r2SCAN-L predicts that Ag2CuIn4 in C2/m, No. 12 (remark: doubtful: it includes the strain energy of another functional's geometry) has a ΔEf of -0.01 eV per atom. PBEsol predicts that B19 TiAu in Pmma, No. 51 has a ΔEf of -0.44 eV per atom. HSE06 gives AgGaSe2O8 in C2/m, No. 12 a ΔEf of -0.85 eV per atom. When TiTe2 (P-3m1) is measured, the formation enthalpy is -50.9 kcal/mol. r2SCAN gives TiTe2 in P6_3mc, No. 186 (remark: doubtful: it includes the strain energy of another functional's geometry) a ΔEf of -0.83 eV per atom. vdW-DF-cx gives Ge2SbSe3 in P2_1/m, No. 11 (remark: doubtful: it includes the strain energy of another functional's geometry) a ΔEf of -0.15 eV per atom. r2SCAN+SOC gives CaLa2Zn in Immm, No. 71 a ΔEf of -0.11 eV per atom. PET-OMat-S (machine-learned potential) predicts that SrRu2Ge2 in I4/mmm, No. 139 has a ΔEf of -0.47 eV per atom. r2SCAN predicts that Sn6Si3Ge in Cm has a ΔEf of 0.11 eV per atom. r2SCAN gives Ti3NiPt3Bi4 in Cm, No. 8 a ΔEf of -0.52 eV per atom. MS-PBEl predicts that TiIr2In in I4/mmm, No. 139 (remark: doubtful: it includes the strain energy of another functional's geometry) has a ΔEf of -0.59 eV per atom. r2SCAN predicts that Sc5Rh4Sn in P4/mmm, No. 123 has a ΔEf of -0.98 eV per atom. r2SCAN gives Pb3Zr2SnO9 in Cm, No. 8 a ΔEf of -2.39 eV per atom.